When a sheet of Mo2SSe3 (-0.8% biaxial strain in its plane) is calculated with GLLB-SC, the mean electron mass is 0.52 m_e.
When Sc2YLuO6 [Pm] is calculated with PBE, the density is 5.525 g/cm³, the lattice constant b is 3.532 Å, the β of the conventional cell is 108.1 ° and the mean distance from the Sc site to its 7 nearest neighbours is 2.485 Å.